intermetallic Mg$_6$Ga$_3$Sn (No. 14) by DFT (r2SCAN) => Ga 4s projected DOS at the Fermi level (states/eV per Ga atom) 0.056, Ga 4p projected DOS at the Fermi level (states/eV per Ga atom) 0.38, Sn 5s projected DOS at the Fermi level (states/eV per Sn atom) 0.064, Sn 5p projected DOS at the Fermi level (states/eV per Sn atom) 0.24
rhodium ruthenium selenide (RhRuSe$_4$) (No. 14) by DFT (r2SCAN) => Rh 4d projected DOS at the Fermi level (states/eV per Rh atom) 1.05, Ru 4d projected DOS at the Fermi level (states/eV per Ru atom) 0.56, Se 4p projected DOS at the Fermi level (states/eV per Se atom) 0.32
intermetallic Sc$_7$Zr$_3$ (No. 12) by DFT (r2SCAN) => Sc 3d projected DOS at the Fermi level (states/eV per Sc atom) 0.84, Zr 4d projected DOS at the Fermi level (states/eV per Zr atom) 1.12
PtZnGa2 (Cmcm) by DFT (r2SCAN) => Pt 5d projected DOS at the Fermi level (states/eV per Pt atom) 0.15, Zn 3d projected DOS at the Fermi level (states/eV per Zn atom) 0.009, Ga 4s projected DOS at the Fermi level (states/eV per Ga atom) 0.045, Ga 4p projected DOS at the Fermi level (states/eV per Ga atom) 0.30